Calculated properties

orthorhombic BaCdPt2O6 in Amm2, no. 38; DFT-r2SCAN; static dielectric constant κ: 17
BaAlGaSe4 in Ama2, +3% uniaxial strain along [001]; DFT-PBEsol; static dielectric constant κ: 10
tetragonal NaAlGeO4 in I-4, no. 82; DFT-PBEsol; static dielectric constant κ: 6
cubic zinc peroxide in Pa-3, no. 205, (001) biaxial strain, ε = -4.5%; DFT-r2SCAN; static dielectric constant κ: 11
monoclinic Ca4PCl5 in C2/m, no. 12; DFT-PBEsol; static dielectric constant κ: 8
monoclinic Ba4SiGeS4Se4 in Pm, no. 6; DFT-PBEsol; static dielectric constant κ: 12
rhombohedral KBrCl2 in R-3m, no. 166; DFT (LDA); static dielectric constant κ: 11
tetragonal NaAgCaSnS4 in I-4, no. 82; DFT-PBEsol; static dielectric constant κ: 8